{"formula": "Be4PdZn", "sg": "F-43m", "case": "Ni substituting for Zn, 1 in 4", "xc": "vdW-DF-C09", "remark": "doubtful: it includes the strain energy of another functional's geometry", "substitution energy [eV]": -0.13}
{"formula": "MgZnTe2", "sg": "R3m", "case": "Al substituting for Zn (site 1 of 2), 1 in 8", "xc": "DFT-r2SCAN", "substitution energy [eV]": 1.33}
{"formula": "Mg2HfSiAs4", "sg": "I-4", "case": "In substituting for Si, 1 in 4", "xc": "DFT-PBE", "remark": "doubtful: it includes the strain energy of another functional's geometry", "substitution energy [eV]": 0.69}
{"formula": "CuSe2", "sg": "Pa-3", "case": "Ni substituting for Cu, 1 in 8", "xc": "DFT-PBEsol", "substitution energy [eV]": -0.64}